{"compound": "bare W(110)", "system": "reaction MoCl5 → MoCl4* + Cl* at a full inhibitor layer of aniline (bound by aniline → C6H6N* + ½ H2; 2.7 per nm²), 1.48 nm² cell", "method": "rev-vdW-DF2//r2SCAN+rVV10", "remark": "not checked against measurements; its electronic state is in doubt; other bonds change too; the inhibitors move aside, over an unknown barrier", "energy change of reaction from isolated reactants to adsorbed products [eV]": -3.26}
{"compound": "methylated a-SiO2 (SiOCH model) with 2.8 Si-CH3 and 1.4 OH per nm²", "system": "bis(N,N'-diisopropylacetamidinato)cobalt adsorbed, in-plane cell area 1.45 nm²", "method": "optB88-vdW//r2SCAN+rVV10", "remark": "not checked against measurements; one patch of a glass that a learned potential made; the slab may have a lower form", "molecular adsorption energy (negative if bound) [eV]": -1.45}
{"compound": "HfO2 (amorphous, bare surface)", "system": "reaction Ru(tmm)(CO)3 → Ru(tmm)(CO)2* + CO (Ru(tmm)(CO)3 = tricarbonyl(trimethylenemethane)ruthenium) at a full inhibitor layer of aniline (bound by aniline → C6H6N* + H*; 1.7 per nm²), less one molecule per cell,, in-plane cell area 1.19 nm²", "method": "r2SCAN+rVV10", "remark": "one patch of a glass that a learned potential made; the reference layer relaxed to a lower form", "d(Ru–O) of the reacting pair at the TS [angstrom]": 2.99, "d(Ru–C) of the reacting pair at the TS [angstrom]": 2.95}
{"compound": "Ru(0001) (clean surface)", "system": "reaction Rh(acac)3 → C15H20O6Rh* + H* (by C-H scission; Rh(acac)3 = tris(acetylacetonato)rhodium) at a full inhibitor layer of aniline (bound by aniline → C6H6N* + ½ H2; 1.9 per nm²), in-plane cell area 1.57 nm²", "method": "r2SCAN+rVV10", "remark": "not checked against measurements", "ΔE_TS (vs. separated reactants) [eV]": -0.44, "activation barrier from the adsorbed state [eV]": 0.59, "E_TS(inhibited) − E_TS(uninhibited), each at its best site [eV]": 3.00, "energy change of reaction from isolated reactants to adsorbed products [eV]": -1.20}
{"compound": "bare TiN(100)", "system": "trihydrido(trimethylamine)aluminium adsorbed, 1.16 nm² cell", "method": "transition-state theory on r2SCAN+rVV10", "remark": "not checked against measurements; its electronic state is in doubt", "Arrhenius E_des for intact molecular desorption at 250 °C [eV]": 1.99, "log10 of the desorption prefactor of the molecularly adsorbed species in s⁻¹ at 250 °C": 17.8, "log10 k_des (k_des in s⁻¹) for desorption of the intact molecule at 150 °C": -6.0, "log10 k_des (k_des in s⁻¹) for desorption of the intact molecule at 250 °C": -1.4, "log10 k_des (k_des in s⁻¹) for desorption of the intact molecule at 350 °C": 1.7, "log10 k_des (k_des in s⁻¹) for desorption of the intact molecule at 450 °C": 3.9}
{"compound": "Cu(110) (clean surface)", "system": "reaction Ru(EtCp)2 → C14H17Ru* + H* (by C-H scission; Ru(EtCp)2 = bis(ethylcyclopentadienyl)ruthenium), 1.08 nm² periodic slab, gas held at 10 Pa", "method": "transition-state theory on rev-vdW-DF2//r2SCAN+rVV10", "remark": "this method missed its lab check on sticking probabilities; crowded by its periodic images", "Arrhenius activation energy E_a with the adsorbed state as initial state, T = 250 °C [eV]": 0.84, "log10[k(250 °C)/s⁻¹] for the adsorbed precursor state reacting": 4.4}